TiF4 + CH3OH → Ti(CH3O)F3 + HF (gas-phase protonolysis) was studied in ωB97M-V//ωB97X-D3(BJ) (remark: this method missed its lab check on transition metals' reaction enthalpies), where its reaction Gibbs free energy (T = 100 °C, p = 1 bar) equals 21.2 kJ mol⁻¹, its reaction Gibbs free energy (T = 200 °C, p = 1 bar) equals 22.2 kJ mol⁻¹, its reaction Gibbs free energy (T = 300 °C, p = 1 bar) equals 23.2 kJ mol⁻¹ and its reaction Gibbs free energy (T = 400 °C, p = 1 bar) equals 24.3 kJ mol⁻¹.